InSbO4 (I41md) was studied in DD-RSH-CAM with spin-orbit coupling, where its calculated band gap equals 3.6 eV. rock-salt SrO (Fm-3m) was studied in hybrid DFT (HSE06), where its calculated band gap equals 4.8 eV. Measurements on it find a band gap of 5.7 eV. Within hybrid DFT (HSE06), smithsonite (ZnCO₃) (#167) is found to have a calculated band gap of 5.8 eV. Within hybrid DFT (HSE06), TlMgVO4 (Pnma) is found to have a calculated band gap of 2.9 eV. Mg₆SbPN₂ (#121) was studied in hybrid DFT (HSE06), where its calculated band gap equals 2.0 eV. Within DD-r2SCANH with spin-orbit coupling, Cs₂TeO₄ (#91) is found to have a calculated band gap of 5.8 eV. SbI3Cl8 (P-1) was studied in G0W0 with spin-orbit coupling, where its calculated band gap equals 3.0 eV. Within hybrid DFT (HSE06), SiCH₂Br₂ (#12) is found to have a calculated band gap of 4.8 eV.